Computed values

Crystal, System, Theory, Remark, Result
a-SiO₂ with an OH site density of 4.1 sites/nm², "Mo(CO)6 adsorbed on a full inhibitor layer of butylphosphonic acid (bound by BuPO3H2 + OH* → PC4H10O3* + H2O; 3.4 per nm²), less one molecule per cell,, 1.45 nm² cell", transition-state theory on rev-vdW-DF2//r²SCAN+rVV10, not checked against measurements; one patch of a glass that a learned potential made; the slab has a lower form; with estimated vibrations, Arrhenius activation energy of molecular desorption at 250 °C 0.65 eV; log10 of the rate coefficient for molecular desorption in s⁻¹ at 150 °C 8.6; log10 of the rate coefficient for molecular desorption in s⁻¹ at 250 °C 10.1; log10 of the rate coefficient for molecular desorption in s⁻¹ at 350 °C 11.1
amorphous InGaZnO4, "O atom (bonded to 2 In, 1 Ga and 1 Zn; 2.45 Å from the defect) at an O vacancy holding one H (charge -1; as H on metal; the missing O was bonded to 2 In, 1 Ga and 1 Zn; nearest metals In at 2.1 Å, Ga at 2.1 Å, Zn at 2.2 Å, In at 2.3 Å and Zn at 3.3 Å)", HSE06 on r²SCAN geometries, "such values missed their lab check; a learned potential made the glass; it may ionize in a larger cell; metals trap two of the electrons, and in HSE06 such forms are almost never as stable as charge +1", ¹⁷O C_Q 2.43 MHz